TaAlB$_{4}$ (space group P6/mmm, No. 191) was studied in DFT-r2SCAN, where its DOS at the Fermi level equals 0.12 per eV per atom.

YIn2 (space group Imma) was studied in DFT-r2SCAN, where its DOS at the Fermi level equals 0.58 per eV per atom.